## MnBe2P2 (Pnnm)
r2SCAN meta-GGA results
net magnetic moment: 0.00 μB per atom

## CaHf2(CN2)2N2 (R-3m, No. 166)
r2SCAN meta-GGA results
formation energy: -1.20 eV per atom

## Ni-Pt compound Ni2Pt7 (I4/mmm, No. 139)
r2SCAN meta-GGA results
bulk modulus: 254 GPa

## Cu2ZnSiO4 (110) surface (I-42d, No. 122)
r2SCAN meta-GGA results
work function: 4.82 eV

## Cs4MgO3 (P-1)
r²SCAN+rVV10 results
density: 4.80 g/cm³
energy above competing phases: 49 meV/atom
cohesive energy: 3.28 eV/atom

## CsLi2Sb (P-3m1)
r²SCAN+rVV10 results
volume: 30.5 Å³ per atom

## AlSCl (0001) surface (P-3m1, No. 164)
r²SCAN+rVV10 results
ionization potential: 8.18 eV

## Mg2Ga4O2S5Cl2 (P-3m1, No. 164)
DD-RSH-CAM results
calculated band gap by DD-RSH-CAM: 2.37 eV

## Ga2AlS4 (gallium aluminum sulfide) (R-3m, No. 166)
r²SCAN+rVV10 results
formation energy: -0.94 eV per atom

## Ti2Hg2N (R-3m)
r2SCAN meta-GGA results
calculated band gap: 0.00 eV

## MgHf7O6N6 (Pa-3, No. 205)
r2SCAN meta-GGA results
volume: 12.4 Å³ per atom

## HgSb2O6 (P-31m, No. 162)
r²SCAN+D4 results
density: 7.58 g/cm³
energy above competing phases: -3 meV/atom

## Ti3TaC4 (titanium tantalum carbide) (I4/mmm, No. 139)
RPBE results
adsorption energy of H by RPBE: -0.18 eV

## BaNb2O6 (barium niobium oxide) (P-3, No. 147), (2-1-12) facet
r2SCAN meta-GGA results
surface energy: 0.63 J/m²

## CoAl2O4 (Fd-3m), neutral O vacancy
r²SCANh results
change of the net moment by a vacancy: 0.00 μB

## CaNiP2O7 (P21/c, No. 14)
r²SCAN+U results
remark: the magnetic order is undecided
net magnetic moment: 0.09 μB per atom